First-principles data

r²SCAN predicts that F2 Ga1 (space group C2/c, No. 15) has a shear modulus of 26.9 GPa, a Young's modulus of 65.8 GPa, a Poisson ratio of 0.22, a density of 4.47 g/cm³, a hydrostatic bulk modulus of 39.5 GPa and a universal anisotropy index of 1.1.